Within r2SCAN+rVV10, a Br atom (in Br3Si; bonded to Si, and to Hf of the surface; one of 2 alike) of reacted SiBr4 (split into Br3Si (on Hf and O) and Br (on Hf)) on clean m-HfO₂(-111) (0.76 nm⁻² coverage) (remark: other products may be lower) is found to have a bonded Br–Si distance of 2.23 Å, a r(Br_ads–Hf_surf) of 3.33 Å and a height above the topmost non-hydrogen atom of the adsorbate-free surface of 1.9 Å.